- Cu$_3$Fe (space group P4/mmm): SevenNet-l3i5 (machine-learned potential) shear modulus (Hill average) 46.85 GPa, Young's modulus (Hill average) 129.7 GPa, elastic constant C11 291.2 GPa, elastic constant C12 113.9 GPa, elastic constant C13 153.6 GPa, elastic constant C33 247.3 GPa
- NaGeNO (space group Pca2$_1$): MACE-MPA-0+D3(BJ) (machine-learned potential) shear modulus (Hill average) 44.64 GPa, Young's modulus (Hill average) 115.7 GPa
- ordered Ta$_{0.5}$Nb$_{0.5}$P (space group Pc): PBEsol (remark: doubtful) shear modulus (Hill average) 117.4 GPa, Young's modulus (Hill average) 297.0 GPa, Poisson's ratio (Hill average) 0.265, longitudinal speed of sound in a polycrystal 6.396 km/s, transverse speed of sound in a polycrystal 3.615 km/s, elastic Debye temperature 479.9 K
- LaNbN2Cl2 (space group R3m): PET-OMat-S+D3(BJ) (machine-learned potential) shear modulus (Hill average) 14.53 GPa, Young's modulus (Hill average) 39.42 GPa, elastic constant C11 99.47 GPa, elastic constant C12 75.57 GPa, elastic constant C13 21.42 GPa, elastic constant C33 44.37 GPa
- HfSnSiGeO8 (space group I-4): MACE-MPA-0 (machine-learned potential) shear modulus (Hill average) 82.51 GPa, Young's modulus (Hill average) 219.7 GPa, elastic constant C11 407.7 GPa, elastic constant C12 172.4 GPa, elastic constant C13 142.8 GPa, elastic constant C33 271.0 GPa
- RuFe2Ni (space group P4/mmm): PET-OMat-S (machine-learned potential) (remark: doubtful: it relaxed to a cell whose proportions differ from the given one's by over 8%) shear modulus (Hill average) 52.92 GPa, Young's modulus (Hill average) 143.2 GPa, elastic constant C11 195.2 GPa, elastic constant C12 170.1 GPa, elastic constant C13 134.2 GPa, elastic constant C33 201.9 GPa
- TiHfBN (space group R3m): PET-OMat-S (machine-learned potential) shear modulus (Hill average) 116.5 GPa, Young's modulus (Hill average) 294.9 GPa, elastic constant C11 338.0 GPa, elastic constant C12 150.3 GPa, elastic constant C13 134.0 GPa, elastic constant C33 372.3 GPa
- GaCuI$_4$ (space group C2/m): LDA (remark: doubtful) shear modulus (Hill average) 11.16 GPa, Young's modulus (Hill average) 28.82 GPa, Poisson's ratio (Hill average) 0.291
- ordered Hf$_{0.5}$Ti$_{0.5}$B (space group Pmn2$_1$): PET-OMat-S (machine-learned potential) shear modulus (Hill average) 156.5 GPa, Young's modulus (Hill average) 367.6 GPa
- ordered Cd$_{0.5}$Hg$_{0.5}$S$_{0.5}$Te$_{0.5}$ (space group R3m): Stillinger-Weber (force field) shear modulus (Hill average) 20.70 GPa, Young's modulus (Hill average) 54.72 GPa, elastic constant C11 79.91 GPa, elastic constant C12 38.34 GPa, elastic constant C13 34.35 GPa, elastic constant C33 85.65 GPa
- TaVC$_2$ (space group P4/mmm): SevenNet-l3i5 (machine-learned potential) shear modulus (Hill average) 152.2 GPa, Young's modulus (Hill average) 393.8 GPa, elastic constant C11 510.7 GPa, elastic constant C12 256.8 GPa, elastic constant C13 161.3 GPa, elastic constant C33 691.0 GPa
- AlRu$_2$Nb (space group P4/mmm): PET-MAD-S 1.6 (machine-learned potential) shear modulus (Hill average) 112.2 GPa, Young's modulus (Hill average) 285.2 GPa, elastic constant C11 387.5 GPa, elastic constant C12 135.9 GPa, elastic constant C13 103.6 GPa, elastic constant C33 401.1 GPa
- ordered Sn$_{0.25}$Ge$_{0.75}$F$_2$ (space group C2): SevenNet-0 (machine-learned potential) shear modulus (Hill average) 5.84 GPa, Young's modulus (Hill average) 14.66 GPa, highest zone-centre vibration of the computed cell 486.5 cm⁻¹, energy of mixing from SnF2 and GeF2 in the P41212 structure -9.663 meV/atom, Poisson's ratio (Hill average) 0.255, longitudinal speed of sound in a polycrystal 2.152 km/s
- W$_3$Fe (space group Fm$\bar{3}$m): EAM (force field) shear modulus (Hill average) 125.6 GPa, Young's modulus (Hill average) 323.4 GPa, elastic constant C11 394.7 GPa, elastic constant C12 182.6 GPa, elastic constant C44 140.7 GPa, Poisson's ratio (Hill average) 0.287
- Ti$_2$PbSrO$_6$ (space group Fm$\bar{3}$m): SevenNet-0+D3(BJ) (machine-learned potential) shear modulus (Hill average) 95.90 GPa, Young's modulus (Hill average) 242.9 GPa, highest zone-centre vibration of the computed cell 808.4 cm⁻¹, Poisson's ratio (Hill average) 0.267, longitudinal speed of sound in a polycrystal 6.731 km/s, transverse speed of sound in a polycrystal 3.797 km/s
- W2MoS3Se3 (space group Cm): MACE-MPA-0+D3(BJ) (machine-learned potential) shear modulus (Hill average) 43.96 GPa, Young's modulus (Hill average) 108.0 GPa, Poisson's ratio (Hill average) 0.228